First-principles data

NbC (Fm-3m), Ti migration by the vacancy mechanism, on Nb's site, paired with a vacancy of Nb, rich limits set by the pure elements or spontaneous vacancies, ignoring other compounds by r²SCAN (remark: this method missed its lab check; diffusion in real samples may be far faster) → Q with thermal equilibrium vacancies (Nb-rich limit) 8.10 eV, Q with thermal equilibrium vacancies (C-rich limit) 8.04 eV
amorphous In-Ga-Zn-O (In:Ga:Zn = 2:1:3), O atom (neighbours Ga at 1.92 Å (which has 4 O), In at 2.19 Å (6 O), In at 2.21 Å (5 O), In at 2.43 Å (6 O); 2.69 Å from the defect) at an O vacancy (charge +2; the missing O was bonded to 3 In and 1 Zn; nearest metals In at 2.2 Å, Zn at 2.4 Å, In at 2.4 Å, In at 2.5 Å and Zn at 2.8 Å) by LAK with a full core hole on r²SCAN geometries (remark: such values missed their lab check; a learned potential made the glass) → defect-induced shift of the same atom's O K-edge onset -0.04 eV, defect-induced shift of the same atom's O K-edge absorption centroid -0.46 eV
In2O3 (amorphous), O atom (bonded to 3 In; 2.79 Å from the defect) at interstitial H (charge +1; as a hydroxyl; nearest metals In at 2.7 Å, In at 2.7 Å, In at 2.7 Å, In at 3.2 Å and In at 3.8 Å) by HSE06 on r²SCAN geometries (remark: such values missed their lab check; a learned potential made the glass; the structure isn't a minimum in HSE06) → C_Q(¹⁷O) 5.51 MHz
wurtzite-structure GaN containing 8.33 at.% beryllium and 8.33 at.% hafnium relative to total cations, unstressed, one Ga40Be4Hf4N48 SQS, uniform polarity inversion across the flat-layer hexagonal state by HSE06 on r²SCAN+rVV10 geometries → calculated bandgap (at the transition state) 2.66 eV
amorphous Ga-Zn oxide (Ga:Zn = 5:1), Ga atom (with a share of the trapped electrons; neighbours O at 1.87, 1.94, 1.95 and 2.03 Å; nearest metal Ga at 2.47 Å; 4.9 Å from the defect) at interstitial H (charge -1; as a hydroxyl; nearest metals Ga at 2.3 Å, Zn at 2.4 Å, Ga at 2.6 Å, Ga at 3.1 Å and Zn at 3.2 Å) by LAK ΔSCF on r²SCAN geometries (remark: not checked against measurements; a learned potential made the glass; metals trap two of the electrons; without the cell's charged background, about 0.2 eV higher per unit of positive charge) → Ga 2p XPS binding energy shift vs. the mean over Ga atoms in the defect-free film -0.98 eV
ordered Hf0.5Zr0.5O2 (Cmmm, #65), platinum in an interstitial position (Pt_{i}) by r²SCAN → net atomic charge of Pt from Bader analysis, defect charge state +4 1.46 e, net atomic charge of Pt from Bader analysis, defect charge state +2 0.71 e, net atomic charge of Pt from Bader analysis, defect charge state 0 -0.15 e, net atomic charge of Pt from Bader analysis, defect charge state -2 -0.89 e, net atomic charge of Pt from Bader analysis, defect charge state -4 -1.40 e
a free-standing (0001) film of 7 cation layers cut from wurtzite (P63mc) ZnO, 2×2 cell, with 2 × (OH⁻ added on the positive face and H⁺ added on the negative face), doped with 1 Ga for Zn and 1 N for O per 36 Å² cell, dopants in the outermost cation layer at the polarization's negative face by r²SCAN+rVV10 (remark: not checked against measurements) → average bond-vector change from doping in cation layer 1, counting from the positively polarized face 0.00 Å, average bond-vector change from doping in cation layer 2, counting from the positively polarized face 0.01 Å, average bond-vector change from doping in cation layer 3, counting from the positively polarized face 0.00 Å, average bond-vector change from doping in cation layer 4, counting from the positively polarized face 0.01 Å, average bond-vector change from doping in cation layer 5, counting from the positively polarized face 0.01 Å, average bond-vector change from doping in cation layer 6, counting from the positively polarized face 0.03 Å
gaseous MnCp(CO)2(PF3), name: dicarbonyl(cyclopentadienyl)(trifluorophosphine)manganese by ωB97X-D3(BJ) → Hirshfeld charge of the manganese atom -0.05 e, Hirshfeld charge on the Cp ligand 0.12 e, charge per CO ligand (Hirshfeld) -0.05 e, Hirshfeld partial charge on PF₃ 0.02 e